Calculated properties

- free-standing (-101) slab of monoclinic (P21/c) ZrO$_{2}$ with 8 cation layers, with 3 NH3 taken up on each face per 35 Å² cell: r²SCAN+rVV10 (remark: not checked against measurements) layer-averaged cation Bader charge (cation layer 1 from the surface, mean of top and bottom) 2.63 e, layer-averaged cation Bader charge (cation layer 2 from the surface, mean of top and bottom) 2.68 e, layer-averaged cation Bader charge (cation layer 3 from the surface, mean of top and bottom) 2.67 e, layer-averaged cation Bader charge (cation layer 4 from the surface, mean of top and bottom) 2.67 e
- freestanding rutile-type GeO$_{2}$ (P42/mnm) nanosheet with (101) faces and a thickness of 6 cation layers, 2×1 cell, with 1 × (3 O replaced by 2 N) on each face per 46 Å² cell: r²SCAN+rVV10 (remark: not checked against measurements) layer-averaged cation Bader charge (cation layer 1 from the surface, mean of top and bottom) 2.39 e, layer-averaged cation Bader charge (cation layer 2 from the surface, mean of top and bottom) 2.50 e, layer-averaged cation Bader charge (cation layer 3 from the surface, mean of top and bottom) 2.59 e
- a free-standing (011) film of 5 cation layers cut from polar orthorhombic (Pmn21) HfO2, indexed on a 3.4 × 5.1 × 3.8 Å cell, with 2 × (O replaced by NH) on each face per 43 Å² cell: r²SCAN+rVV10 (remark: not checked against measurements; it may have no barrier to the lower form; only metastable) mean QTAIM charge of the cations in cation plane 1 from the surface at the positive end of the polarization 2.58 e, mean QTAIM charge of the cations in cation plane 2 from the surface at the positive end of the polarization 2.66 e, mean QTAIM charge of the cations in cation plane 3 from the surface at the positive end of the polarization 2.66 e, mean QTAIM charge of the cations in cation plane 4 from the surface at the positive end of the polarization 2.66 e, mean QTAIM charge of the cations in cation plane 5 from the surface at the positive end of the polarization 2.56 e
- free-standing wz-ZnO(0001) (bulk space group P6_3mc, thickness of 6 cation layers), 2×2 cell, with 4 × (OH⁻ added on the positive face and H⁺ added on the negative face) per 36 Å² cell: r²SCAN+rVV10 (remark: not checked against measurements; without spin, though a triplet is lower in r2SCAN+rVV10) mean QTAIM charge of the cations in cation plane 1 from the surface at the positive end of the polarization 1.41 e, mean QTAIM charge of the cations in cation plane 2 from the surface at the positive end of the polarization 1.29 e, mean QTAIM charge of the cations in cation plane 3 from the surface at the positive end of the polarization 1.27 e, mean QTAIM charge of the cations in cation plane 4 from the surface at the positive end of the polarization 1.27 e, mean QTAIM charge of the cations in cation plane 5 from the surface at the positive end of the polarization 1.27 e, mean QTAIM charge of the cations in cation plane 6 from the surface at the positive end of the polarization 0.97 e